Calculated properties

vdW-DF-cx run on In (space group I4/mmm), (001) surface, 15.7 Å film finished: work function φ = 4.00 eV [measured: In (I4/mmm): work function 4.09 eV (polycrystal, photoelectric effect)]
DFT-PBE run on (110)-oriented MoWSi₄ surface (space group P4/mmm, #123), 6.8-Å-thick slab finished: work function φ = 4.24 eV
DFT-PBEsol run on (010)-oriented Al₂GaInSb₄ surface (space group Cm, #8), 6.6-Å-thick slab (remark: doubtful) finished: work function φ = 4.77 eV
DFT-PBEsol run on (010)-oriented VWNb₂O₈ surface (space group Cmm2, #35), 3.4-Å-thick slab (remark: not the ground state) finished: work function φ = 4.96 eV
PBE+D3(BJ) run on WNbTe₄ (space group Cm, #8), 2D sheet, layer number N = 1 finished: work function φ = 4.91 eV
DFT-PBEsol run on WSeTe, niobium incorporated on the tungsten sublattice in a sheet, substitution level 1/12 (remark: doubtful) finished: work function φ = 5.42 eV
BLYP run on (101̄1)-oriented AlB2-type scandium diboride surface (space group P6/mmm, #191), 10.7-Å-thick slab finished: work function φ = 3.17 eV [measured: ScB2 (P6/mmm): work function 2.9 eV (298 K)]
optB86b-vdW run on (110)-oriented ZnCuAgPt surface (space group Pmm2, #25), 8.9-Å-thick slab (remark: doubtful: the k-mesh, or the interpolation on it, may be too coarse) finished: work function φ = 5.03 eV